According to PBE, NbWO4 (space group Cmmm) (+1.5% uniaxial strain along [100], other dimensions held) has a DOS near EF (about ±0.2 eV) of 0.481 states/eV per atom. According to r²SCAN, HfZr3CN3 (space group R3m) (+0.5% uniaxial strain along [1-100]) has a DOS near EF (about ±0.2 eV) of 0.300 states/eV per atom, a strain energy per atom of 0.356 meV atom⁻¹ and a longitudinal stress in uniaxial tension (+) or compression (−) of 1.963 GPa. According to LDA, InVGe2 (space group R3m) has a DOS near EF (about ±0.2 eV) of 0.503 states/eV per atom and a Fermi velocity averaged over the Fermi surface of 4.054 10⁵ m/s. At the LDA level, HfTeSe (space group P3m1) shows a DOS near EF (about ±0.2 eV) of 0.216 states/eV per atom and a Fermi velocity averaged over the Fermi surface of 3.972 10⁵ m/s. According to PBE, rock-salt LaTe (space group Fm-3m) has a DOS near EF (about ±0.2 eV) of 0.730 states/eV per atom, a Fermi velocity averaged over the Fermi surface of 6.115 10⁵ m/s, a VRH shear modulus G of 21.94 GPa, a VRH-averaged elastic modulus E of 58.12 GPa, a stiffness matrix element C11 of 139.7 GPa and a stiffness matrix element C12 of 12.90 GPa. According to r²SCAN, Ba2TiTaO6 (space group P4/mmm) has a DOS near EF (about ±0.2 eV) of 0.231 states/eV per atom. At the PBE level, zincblende GaBi (on the lattice of GaSb) shows a DOS near EF (about ±0.2 eV) of 0.080 states/eV per atom. According to PBE, Ti4VCN4 (space group Immm) (+0.8% biaxial strain in the (001) plane) has a DOS near EF (about ±0.2 eV) of 0.492 states/eV per atom. At the PBEsol level, AuAlTeSe (space group P4/nmm) shows a DOS near EF (about ±0.2 eV) of 0.256 states/eV per atom. At the rSCAN level, W2C (space group P-31m) (-2.25% biaxial strain in the (0001) plane) shows a DOS near EF (about ±0.2 eV) of 0.572 states/eV per atom, a strain energy per atom of 20.07 meV atom⁻¹ and an avg. in-plane stress (+ = tension) of -11.00 GPa. According to rSCAN, ordered Ta0.5Nb0.5N (space group P-6m2) (on the lattice of TaNbC2) (remark: doubtful) has a DOS near EF (about ±0.2 eV) of 0.054 states/eV per atom. At the PBE+D3(BJ) level, SnBi2S6 (space group R3) (+2% biaxial strain in the (0001) plane, other dimensions held) shows a DOS near EF (about ±0.2 eV) of 0.500 states/eV per atom, a strain energy per atom of 4.173 meV atom⁻¹ and an avg. in-plane stress (+ = tension) of 1.269 GPa. At the LDA level, Mg2YPO2 (space group I4/mmm) shows a DOS near EF (about ±0.2 eV) of 0.019 states/eV per atom. According to PBE, Mn2AuAl (space group Pmmm) (+1.5% biaxial strain in the (001) plane) has a DOS near EF (about ±0.2 eV) of 0.706 states/eV per atom, a Fermi velocity averaged over the Fermi surface of 3.380 10⁵ m/s, an electron spin polarization in an energy window around EF of -46.16 % and a maximum spin magnetic moment on a single atom of 3.378 μB. According to PBEsol, Ta2GaC MAX phase (+0.5% uniaxial strain along [0001]) has a DOS near EF (about ±0.2 eV) of 0.387 states/eV per atom. At the rev-vdW-DF2 level, MnPTe3 (space group C2/m) shows a DOS near EF (about ±0.2 eV) of 0.441 states/eV per atom and a maximum spin magnetic moment on a single atom of 2.456 μB.